DFT results

compound  symmetry  case  theory  remark  result
Ga5As4Sb  I-4m2  neutral Cu interstitial, 30-atom cell  BEEF-vdW  -  computed HOMO-LUMO gap 0.000 eV
Hf2VSnSe8  #10  2D form, layer count 2  HSE06+D3(BJ)  not the ground state  conduction band minimum below the vacuum level 5.53 eV